CdIn2O4 (cadmium indium oxide) in I41/amd, No. 141, As_Cd defect, 1 in 4; HSE (remark: doubtful: the cell isn't fully relaxed); ΔE_sub 2.7 eV
stannite Cu2CdSnS4 in I-42m, No. 121, Si_Sn defect, 1 in 4; r²SCAN; ΔE_sub -0.7 eV
intermetallic Ru3Pt in P63/mmc, No. 194, Ag_Ru defect, 1 in 18; r²SCAN+SOC (remark: doubtful: it includes the strain energy of another functional's geometry); ΔE_sub 1.3 eV
intermetallic WZnAl2 in I4/mmm, No. 139, Ge_Al defect, 1 in 18; TPSS (remark: doubtful: it includes the strain energy of another functional's geometry); ΔE_sub 0.6 eV
MAX-phase V2GaC, S_C defect, 1 in 8; HSE (remark: doubtful: it includes the strain energy of another functional's geometry); ΔE_sub 1.6 eV
Ni2GaO4 (nickel gallium oxide) in I41/amd, No. 141, Ge_Ga defect, 1 in 4; HSE (remark: doubtful: it includes the strain energy of another functional's geometry); ΔE_sub -1.0 eV
SrScSb (strontium scandium antimonide) in P4/nmm, No. 129, Ti_Sc defect, 1 in 8; HSE (remark: doubtful: the cells may be in different spin or electronic states, so their differences needn't come from the stated change); ΔE_sub 0.0 eV
Ba2Ga3Si (barium gallium silicide) in P-6m2, No. 187, Sb_Si defect, 1 in 4; r²SCAN+SOC (remark: doubtful: it includes the strain energy of another functional's geometry); ΔE_sub -0.7 eV
ScOsGe (scandium osmium germanide) in P-62m, No. 189, Si_Ge defect (next to 6 Os and 3 Sc), 1 in 9; MS-PBEl (remark: doubtful: it includes the strain energy of another functional's geometry); ΔE_sub -1.0 eV
c-Na3PSe4, Te_Se defect, 1 in 16; r²SCAN; ΔE_sub 0.6 eV
chalcopyrite CdSiAs2 in I-42d, No. 122, Sc_Cd defect, 1 in 8; r²SCAN+D3(BJ)-ATM; ΔE_sub -0.6 eV
AlSb (aluminum antimonide) in F-43m, No. 216, Ag_Al defect, 1 in 27; r²SCAN (remark: doubtful); ΔE_sub 1.9 eV